Computed values

r2SCANh run on cesium gallium telluride (CsGaTe2) (C2/c, No. 15) finished: computed minimum direct energy gap = 2.53 eV, ρ = 4.53 g cm⁻³